Calculated properties

r²SCAN ΔSCF on r²SCAN+rVV10 geometries predicts that a surface Zn atom (bonded to 4 O; 1.3 Å below the adsorbate-free surface's top heavy atom; one of 3 alike) beside reacted HCOOH (split into OH (on Zn) and CHO (on O and Zn)) on hydroxyl-covered wurtzite-type ZnO(0001) bearing 5.6 bridge-bonded OH groups per square nanometer (adsorbed at a surface density of 0.92 × 10¹⁴ per cm²) (remark: the slab has an unscreened polarization field; other products may be lower) has a final-state relaxation term in BE(Zn 2p3/2) − BE(substrate Zn 2p3/2) of 0.21 eV.